Simulation summary

At the rev-vdW-DF2 level, the TiSi(210) slab with one Hf atom substituted at the Ti site 3.1 Å below its Si/Ti-terminated surface (b < c < a setting) shows a h_Hf above the clean-surface top atomic plane of -3.12 angstrom, a Δr(Hf) relative to the lattice site of 0.03 angstrom, a shortest Hf–Si distance of 2.63 angstrom, a shortest Hf–Ti distance of 3.03 angstrom, a Bader effective charge of Hf of 1.14 e and a Δr_max (host atoms) of 0.08 angstrom.